formula & symmetry & case & theory & result \\
\hline
Ba$_2$LaO$_3$ & #71 & - & r²SCAN & surface energy of the most stable facet and termination 0.47 J m⁻²; work function of the most stable termination of the lowest-energy surface 2.68 eV \\
MgBe$_3$Te$_4$ & #31 & - & HSE06 & calculated smallest direct gap 3.01 eV; calculated energy gap including spin-orbit interaction 2.72 eV; ρ 4.69 g/cm³; signed distance to the hull of all other phases (positive above) 44 meV/atom \\
Cs$_2$GeSe$_3$ & #64 & - & r2SCAN+rVV10 & atomic volume 42.5 Å3/atom \\
CsBiO2 & Pbcm & (100) surface & r2SCAN+rVV10 & ionization potential 4.56 eV \\